First-principles data

* AuPt8Ba3 (R3m): DFT (r2SCAN) density of states at the Fermi level 0.67 per eV per atom
* Co3Ni3Se8 (R-3m): DFT (r2SCAN) density of states at the Fermi level 0.48 per eV per atom
* double perovskite IrYbSr2O6: DFT (r2SCAN) density of states at the Fermi level 0.25 per eV per atom
* Ca3Ag3Zn8 (Immm): DFT (r2SCAN) density of states at the Fermi level 0.39 per eV per atom
* Pt2Rh4Zr2B (I4/mmm): DFT (r2SCAN) density of states at the Fermi level 0.55 per eV per atom
* GaPd2Sr2 (Immm): DFT (r2SCAN) density of states at the Fermi level 0.42 per eV per atom
* Fe2RhSe4 (C2/m): r²SCAN+rVV10 density of states at the Fermi level 0.42 per eV per atom
* Ti6ON2 (P-31m): DFT (r2SCAN) density of states at the Fermi level 0.67 per eV per atom